Al2W12MoNb (No. 12) was studied in HSE06, where its ΔEf equals 0.03 eV per atom.
PtHfSi (No. 11) was studied in r2SCAN+SOC (remark: doubtful: it includes the strain energy of another functional's geometry), where its ΔEf equals -1.14 eV per atom.
An Ag-on-Pd substitution (AgPd) (site 2 of 2) in D022 Pd3Ta (No. 139) (substituted fraction x = 1/27) was studied in HLE17, where its density of states N(E) averaged over approximately EF ± 0.4 eV equals 0.531 states/eV per atom.
VSn3SSe7 (Pm) was studied in rVV10, where its ΔEf equals -0.38 eV per atom.
Within SevenNet-l3i5 (machine-learned potential), a neutral vacant S site (VS) in Cu3CaS3 (No. 148) (28-atom host supercell, chemical potentials taken from the elemental phases) is found to have a defect formation energy of 1.40 eV.
Ti3SiO (No. 63) was studied in SevenNet-l3i5 (machine-learned potential) (remark: without LO-TO splitting), where its highest Γ-point phonon frequency equals 436 cm^-1.
A neutral Te vacancy in SrNi2TeO6 (R3) (40-atom cell) was studied in r2SCAN (remark: doubtful: a label or description may not fit the structure that was computed), where its calculated width of the largest electronic gap close to EF equals 0.552 eV and its calculated E_LUMO − E_HOMO equals 0.020 eV.
The (010) surface of AgCuNiSn (Ama2) (13.4 Å film) was studied in vdW-DF-cx (remark: doubtful: it includes the strain energy of another functional's geometry), where its E_surf equals 1.16 J/m^2.
W5S7Se3 (No. 8) was studied in LDA (remark: doubtful: it includes the strain energy of another functional's geometry), where its ΔEf equals -0.91 eV per atom.
In the lab, undoped Bi2Se3 (rhombohedral, R-3m) shows a band gap of 0.3 eV (single crystal). Be substituting for Bi in rhombohedral Bi2Se3 (R-3m) (1 in 14) was studied in LDA, where its calculated width of the largest electronic gap close to EF equals 0.659 eV and its calculated E_LUMO − E_HOMO equals 0.000 eV.
Within HSE06, W2CaB6 (No. 71) is found to have a density of states N(E) averaged over approximately EF ± 0.4 eV of 0.226 states/eV per atom.
ThNa2As2(10-11) (No. 164) (10.3 Å slab) was studied in HISS, where its calculated smallest valence-to-conduction band gap at the same k-point equals 0.641 eV.
Zr4Ti4Zn4GaSi3 (I222) was studied in PET-MAD-S 1.6 (machine-learned potential), where its ΔEf equals -0.47 eV per atom.
Pd8NbTa3 (No. 71) was studied in r2SCAN, where its density of states N(E) averaged over approximately EF ± 0.4 eV equals 0.506 states/eV per atom, its VRH shear modulus G equals 59.26 GPa, its Young's modulus (Voigt–Reuss–Hill average) equals 163.2 GPa, its mixing energy relative to TaPd2 and NbPd2 in the I4/mmm structure equals 0.113 meV/atom, its Poisson's ratio (Voigt–Reuss–Hill average) equals 0.377 and its isotropic aggregate VP equals 4.800 km/s.
Within HSE06, a neutral O vacancy (3-fold site) in MgC2O4 (P21/c) (28-atom cell) is found to have a calculated E_LUMO − E_HOMO of 3.206 eV.
Ru2Co3Mn (No. 38) was studied in LDA (remark: doubtful: it includes the strain energy of another functional's geometry), where its mixing energy relative to MnRu5 and MnCo5 in the Amm2 structure equals 16.59 meV/atom.
Neutral interstitial Cu (Cu_i) in CoZr6Cl15 (No. 229) (44 atoms/cell) was studied in DD-RSH-CAM (remark: doubtful: the cells may be in different spin or electronic states, so their differences needn't come from the stated change), where its calculated width of the largest electronic gap close to EF equals 0.651 eV and its maximum site-projected spin moment equals 2.255 μB.
RbPS3(110) (No. 71) (16.1 Å slab) was studied in r2SCAN+D3(BJ), where its E_surf equals 0.18 J/m^2.
HfBe2 (No. 191) was studied in PBEsol, where its ΔEf equals -0.16 eV per atom.
AuKBr3 (No. 12) was studied in r2SCAN, where its calculated Eg equals 0.80 eV.
Within HSE06, SrB2C2 (I4/mcm) is found to have a bulk elastic modulus of 136 GPa.
In2Pt2Sr(010) (No. 12) (8.8 Å slab) was studied in r2SCAN+SOC, where its calculated Eg equals 0.00 eV.
orthorhombic Cu2GeSe3 was studied in r2SCAN+D3(BJ)-ATM, where its density of states N(E) averaged over approximately EF ± 0.4 eV equals 0.160 states/eV per atom.
Within PBEsol, N substituting for O (2-fold site) in NaBiHf2O6 (C2/m) (1 in 18) is found to have a unit cell dimension a of 10.93 Å, a lattice constant b of 5.704 Å, a length of lattice vector c of 5.506 Å, an average distance from the dopant site to its nearest neighbor of 2.026 Å and a change in average atomic volume of -4.159 %.